According to PBE+D3(BJ), ordered In0.5Ga0.5Se0.5Te0.5 (R3m) (biaxially strained by +1% in the ordered crystal's own (0001) plane) has a cell length a of 4.089 angstrom and a cell length c of 24.64 angstrom.

According to r2SCAN, Mg substituting for Ag (site 3 of 3) in Ag3Sb (Pmm2) (4.17% Mg) (remark: doubtful: the cells may differ in a second way, such as a distortion that only some of them made, so their differences needn't come from the stated change) has a cell length a of 3.321 angstrom, a lattice parameter b of 4.569 angstrom, a cell length c of 5.276 angstrom, an average distance from the impurity site to the 12 nearest atoms of 3.084 angstrom and a relative change in volume per atom of 1.469 %.

According to PBEsol, ordered W0.5Mo0.5Pt (Pmm2) has a cell length a of 2.725 angstrom, a lattice parameter b of 4.462 angstrom and a cell length c of 4.922 angstrom.

According to PBEsol, W5Ge3 (P6_3/mcm) has a cell length a of 7.365 angstrom and a cell length c of 5.144 angstrom.